Simulation summary

Compound, Symmetry, Case, Method, Remark, Solute-vacancy binding energy (positive if they attract) [eV]
Ti3SiC2, P63/mmc, "Ru migration by the vacancy mechanism, on Si's site, paired with a vacancy of Si", optB86b-vdW on r2SCAN geometries, not checked against measurements, 0.03